When CoNiCu3 (#107) is calculated with PBEsol+DMFT, the largest local d moment surviving at long times in the paramagnet is 1.136 μ_B, the maximum instantaneous local moment of a d shell is 1.686 μ_B and the ratio of the quasiparticle effective mass to the band mass is 2.756.
We ran PET-OMat-S (machine-learned potential) on Y7Pd2S2 (#44) and found that its modulus of rigidity (Hill average) is 27.60 GPa, its E_VRH is 71.57 GPa, its Poisson's ratio (Voigt–Reuss–Hill average) is 0.297, its longitudinal sound speed in the polycrystalline material is 4.162 km/s, its transverse acoustic velocity v_T in polycrystalline form is 2.238 km/s and its Debye temperature (elastic) is 255.7 K.
When the Cd3HgSe4 (1 1 0) surface (#26) (11.3 Å film) is calculated with r2SCAN, the surface energy is 0.27 J/m2.
When the Y3NiIn3Sn2 (10-10) surface (#189) (19.5 Å film) is calculated with mBEEF, the electron work function is 3.61 eV.
When a hafnium substitutional on zirconium (HfZr) in ZrPt2Se6 (#164) (1 in 4) is calculated with rev-vdW-DF2, the near-Fermi-level density of states (DOS, window half-width ≈ 0.4 eV) is 0.201 states/eV per atom.
When the SrAg5Se4 (1 0 0) surface (#71) (4.2 Å film) is calculated with PBEsol, the surface energy is 0.33 J/m2.
We ran r2SCAN0 on a strontium substitutional on scandium (SrSc) in hexagonal delafossite ScCuO2 (1 in 8) (remark: doubtful: a hybrid seldom loses a moment, so this one has probably kept a false state from its start) and found that its calculated E_LUMO − E_HOMO is 0.000 eV, its net spin magnetisation per cell is 0.000 μ_B and its largest atomic spin magnetic moment is 0.000 μ_B.
When W2Ir9Ni (#123) is calculated with HSE06, the near-Fermi-level density of states (DOS, window half-width ≈ 0.4 eV) is 0.444 states/eV per atom.